Calculated properties

* gaseous YCl3(SMe2), name: trichloro(dimethyl sulfide)yttrium: ωB97M-V//ωB97X-D3(BJ) S 3p component of the MO hosting the attached electron after dissociation of the anion 79 %, C 2p component of the MO hosting the attached electron after dissociation of the anion 9 %, H 1s component of the MO hosting the attached electron after dissociation of the anion 5 %, ⟨r²⟩^(1/2) of the extra electron's orbital in the dissociated anion 1.9 Å